We ran MACE-MPA-0 (machine-learned potential) on a Ga dopant on a Hg site in KHgAs (No. 194) (substituted fraction x = 1/8) and found that its substitution energy is 0.07 eV. When Ta2C (Fd-3m) is calculated with DFT-LDA, the density of states within about 0.4 eV of the Fermi level is 0.677 states/eV per atom. We ran RPBE on Pt at a substitutional site in fcc Ni (substituted fraction x = 1/27) and found that its density of states within about 0.4 eV of the Fermi level is 1.505 states/eV per atom, its spin polarisation near the Fermi level is -69.43 %, its net spin moment of the cell is 17.52 μB and its largest spin moment on one atom is 0.689 μB. Experiment gives SiO2 (amorphous) an electron affinity of 0.9 eV (298 K). We ran HSE06@PBE on the (110) surface plane of rutile-type SiO₂ (slab thickness = 15.0 Å) and found that its electron affinity is 3.46 eV. When the (100) surface plane of Ti₂BC (No. 11) (slab thickness = 8.7 Å) is calculated with rev-vdW-DF2, the computed band gap is 0.00 eV. When Ge2Si5 (Imma) is calculated with HSE, the computed widest gap near the Fermi level is 0.889 eV and the computed gap between filled and empty levels is 0.889 eV. When the (11-20) surface of HfZr2NbN4 (P-6m2) (6.2 Å film) is calculated with GGA-PBEsol, the work function is 3.91 eV. When the (110) surface plane of L10 MnGa (slab thickness = 9.6 Å) is calculated with AM05, the net moment is 1.43 μB/atom.